Compound & System & Method & Remark & Result \\
\hline
hydroxylated hexagonal La2O3(0001), with 10.0 OH per nm² & Hf atom (in C6H17HfN2O; bonded to 2 N and O, and to 3 O of the surface) of the adsorbed product of the step O-Hf(NEtMe)3* + H2O → O-Hf(NEtMe)2(OH)* + HNEtMe (earlier: Hf(NEtMe)4 binds at O-H and loses NEtMe as HNEtMe), coverage 0.83 per nm² & r2SCAN+rVV10 & one of several forms of this termination; the surface is metastable, as it has a lower form; the product may have lower forms & Hf-N bond length (min) 2.06 angstrom; max. Hf-N bond distance 2.15 angstrom; hafnium–oxygen bond length 2.08 angstrom; shortest adsorbate–surface Hf–O distance 1.99 angstrom; maximum Hf–O bond distance to the substrate 2.63 angstrom; height above the topmost non-hydrogen atom of the adsorbate-free surface 1.2 angstrom \\
Ru(0001), with a quarter layer of O in hcp hollows (2×2) & Hf atom (bonded to 4 N, and to O of the surface) of intact adsorbed Hf(NEtMe)4, coverage 0.57 per nm² & r2SCAN+rVV10 & - & Hf-N bond length (min) 2.03 angstrom; max. Hf-N bond distance 2.24 angstrom; d(Hf–O_surf) 2.10 angstrom; height above the topmost non-hydrogen atom of the adsorbate-free surface 2.0 angstrom \\